First-principles data

According to PBEsol, Na2BaSrSb2 (P-4m2) has a direction-averaged hole mass mh (harmonic mean) of 0.988 m_0, a VRH shear modulus G of 11.29 GPa, a Hill-averaged Young's modulus of 29.42 GPa, a second-order elastic constant C11 of 40.28 GPa and a second-order elastic constant C12 of 19.33 GPa. At the vdW-DF2 level, lead metatantalate (C2/m) (remark: doubtful) shows a direction-averaged hole mass mh (harmonic mean) of 0.781 m_0. According to AM05+U, AgCuCdGeSe2S2 (C2) has a direction-averaged hole mass mh (harmonic mean) of 0.190 m_0. At the vdW-DF-cx level, MgBaAsBr (P4/nmm) (remark: doubtful) shows a direction-averaged hole mass mh (harmonic mean) of 1.568 m_0. At the TASK level, SrKSCl (R3m) (remark: doubtful) shows a direction-averaged hole mass mh (harmonic mean) of 2.413 m_0. According to rSCAN, TiGe3C4 (P3m1) has a direction-averaged hole mass mh (harmonic mean) of 0.502 m_0. According to r2SCAN+D3(BJ)-ATM, MgCaSrAs2 (Cmc21) has a direction-averaged hole mass mh (harmonic mean) of 0.373 m_0. At the PBEsol level, Ca4AsSeSCl (I-4m2) (remark: doubtful) shows a direction-averaged hole mass mh (harmonic mean) of 0.491 m_0.